First-principles data

Q: What does DFT (r2SCAN) give for orthorhombic perovskite LaGaO3?
A: The G-modulus is 89 GPa and the Young's modulus is 229 GPa.